Computed values

rVV10 predicts that Br6F3Lu2Y in C2/m has a volume of 27.7 Å³/atom.